In the lab, unstrained TeO2 (amorphous) shows an optical gap of 3.44 eV. Within HSE06@PBE, gamma-TeO2 (P2_12_12_1) (+1.6% uniaxial strain along [100]) is found to have a calculated band gap of 4.07 eV.

Within DFT-PBEsol, HfZr2MoC2N2 (Cm) (+0.75% biaxial strain in the (001) plane) is found to have a volume of 12.2 Å³ per atom.